Relaxed structures from a DFT study of the aqueous oxidation of the Si-Sb bond of SiH2(OH)-SbH2 (a cluster model of antimony-doped silicon) by peracetic acid with HF; 3 further explicit waters, its parts already together

They can include metastable forms and fragments. Learned potentials proposed many of the starting structures.

The reactants' complex (2 C, 1 F, 16 H, 7 O, 1 Sb and 1 Si atoms, singlet), relaxed in B3LYP-D4 in a continuum of water:
28
pbc="F F F"
O -0.785 -0.477 -2.057
Si 0.289 0.553 -2.821
Sb 1.543 2.017 -1.076
O 0.262 -0.992 2.746
O 1.453 -1.254 2
C 1.214 -1.603 0.723
C 2.488 -1.849 -0.019
O 0.09 -1.679 0.258
F -1.95 2.319 0.763
O -2.505 -1.563 1.325
O -2.804 0.452 -0.43
O 0.067 1.589 2.406
H -0.422 -1.029 -1.327
H 1.284 -0.242 -3.591
H -0.546 1.329 -3.768
H 0.453 3.323 -1.31
H 2.577 2.598 -2.323
H 0.156 0.013 2.622
H 2.357 -2.726 -0.667
H 2.675 -0.969 -0.657
H 3.338 -1.986 0.66
H -2.328 1.491 0.215
H -2.642 -1.292 2.246
H -1.531 -1.611 1.216
H -2.137 0.176 -1.106
H -2.798 -0.295 0.232
H 0.872 1.861 1.937
H -0.669 1.847 1.803

The products' complex (2 C, 1 F, 16 H, 7 O, 1 Sb and 1 Si atoms, singlet), relaxed in B3LYP-D4 in a continuum of water:
28
pbc="F F F"
O -0.878 0.984 1.852
Si -1.294 2.542 1.635
Sb 0.971 0.161 -1.146
O -2.918 0.649 -1.561
O 1.634 0.355 2.104
C 2.679 0.049 1.488
C 3.988 -0.077 2.234
O 2.738 -0.158 0.221
F -1.625 2.805 0.058
O -0.691 -0.191 -2.854
O -0.888 -2.876 -3.265
O -2.43 -0.983 0.611
H 0.093 0.715 1.847
H -0.192 3.463 1.971
H -2.558 2.805 2.342
H 1.968 -0.669 -2.265
H 0.35 -1.302 -0.504
H -2.658 1.518 -1.215
H 4.535 -0.971 1.9
H 4.61 0.8 1.994
H 3.823 -0.113 3.319
H -1.86 -0.353 1.106
H -0.806 -1.163 -3.018
H -2.819 0.045 -0.783
H -1.794 -3.181 -3.429
H -0.621 -3.332 -2.451
H -1.549 0.121 -2.458
H -1.81 -1.644 0.266

An intermediate (2 C, 1 F, 16 H, 7 O, 1 Sb and 1 Si atoms, singlet), relaxed in B3LYP-D4 in a continuum of water:
28
pbc="F F F"
O -1.623 2.127 -1.436
Si -0.338 1.303 -1.969
Sb 1.606 1.293 -0.205
O 2.949 0.068 -1.068
O -1.201 -0.676 0.391
C -1.182 -0.703 1.625
C -0.651 -1.863 2.414
O -1.597 0.311 2.351
F -2.189 2.301 1.002
O 0.312 3.022 1.079
O 1.886 -2.157 -2.291
O -0.454 -2.844 -1.08
H -1.917 2.138 -0.466
H -0.541 -0.127 -2.26
H 0.273 2.015 -3.109
H 2.685 2.565 -0.109
H 1.474 0.551 1.288
H 2.533 -0.729 -1.482
H -1.191 -1.975 3.365
H 0.407 -1.653 2.646
H -0.703 -2.786 1.824
H -0.344 -3.584 -0.464
H -0.666 2.835 1.113
H 0.399 3.893 0.661
H 1.651 -1.936 -3.205
H 1.03 -2.42 -1.865
H -1.879 1.11 1.763
H -0.728 -2.08 -0.513

An intermediate (2 C, 1 F, 16 H, 7 O, 1 Sb and 1 Si atoms, singlet), relaxed in B3LYP-D4 in a continuum of water:
28
pbc="F F F"
O -0.596 2.514 -1.554
Si -0.184 0.954 -1.685
Sb 2.17 0.738 -0.52
O 1.883 0.491 1.426
O 0.842 -1.911 -1.172
C -0.049 -2.743 -0.998
C -0.367 -3.83 -1.985
O -0.818 -2.754 0.071
F -1.155 3.159 0.753
O -0.407 -0.961 1.86
O -2.317 1.007 1.715
O 0.887 2.804 2.324
H -0.849 2.842 -0.605
H 0.07 0.575 -3.085
H -1.044 0.038 -0.923
H 3.103 2.142 -0.54
H 3.243 -0.511 -0.816
H 1.549 1.359 1.805
H -0.333 -4.809 -1.484
H -1.393 -3.688 -2.358
H 0.339 -3.81 -2.824
H -1.917 1.836 1.337
H 0.445 -0.482 1.715
H -0.601 -1.999 0.738
H -3.021 0.763 1.096
H -1.104 -0.26 1.795
H 1.507 3.538 2.197
H 0.12 2.996 1.716
